## initially bare 4H-SiC(11-20) after adsorption of 18.6 F per nm², cell area 1.07 nm²
r2SCAN+rVV10 results
remark: a rebuilt layer, which a real surface needn't reach; from a provisional projection
mean ICOHP of the intact back bonds to C before the modification (lifted surface Si bonded to 3 F of the added atoms): -8.88 eV
mean ICOHP of the intact back bonds to C after the modification (lifted surface Si bonded to 3 F of the added atoms): -7.36 eV